First-principles data

Crystal & Case & Theory & Remark & net growth per cycle (GPC) of Rh at 100 °C [atoms/nm²] \\
\hline
thermal atomic layer deposition of rhodium on Rh(211) from (1,3-butadiene)(cyclopentadienyl)rhodium with N$_2$H$_4$ as the co-reactant & doses: 10 Pa for 2 s then 100 Pa for 10 s, with 5 s purges & a mean-field microkinetic model on RPBE//rev-vdW-DF2 (worse than guessing on published processes) & this model missed its lab check; every site acts as a step edge in the model; the precursor already loosens a ligand as it lands; the model has no sink for the precursor's carbon, so any that stays limits growth; no growth of Rh, with solid C favoured; that may be false, as this functional puts deposition too far uphill & 0.00 \\